DFT results

formula, theory, result
gas-phase oxidative addition TaHCp2 + GeH4 → TaH2(GeH3)Cp2, ωB97X-D3(BJ), "Ge-H distance (broken bond, in the product) 2.48 Å; Ge-H Mayer bond order (broken bond, in the product) 0.03; Ta-Ge distance (new bond in the product) 2.64 Å; Ta-Ge Mayer bond order (new bond in the product) 0.98; Ta-H distance (new bond in the product) 1.75 Å; Ta-H Mayer bond order (new bond in the product) 0.86"
the gas-phase oxidative addition Ru(CO)4 + GeH4 → RuH(GeH3)(CO)4, ωB97X-D3(BJ), "Ge-H distance (broken bond, in the product) 2.77 Å; Ge-H Mayer bond order (broken bond, in the product) 0.00; Ru-Ge distance (new bond in the product) 2.51 Å; Ru-Ge Mayer bond order (new bond in the product) 0.74; Ru-H distance (new bond in the product) 1.63 Å; Ru-H Mayer bond order (new bond in the product) 0.83"